Calculated properties

formula & functional & remark & standard deviation over samples of the activation energy of the defect's diffusivity (charge +2, 100 to 400 °C) [eV] \\
\hline
an O vacancy in amorphous In-Ga-Zn oxide (In:Ga:Zn = 1:1:2) & DD-PBE0 + transition-state theory with r2SCAN prefactors & a learned potential made the glass; not checked against measurements & 0.22 \\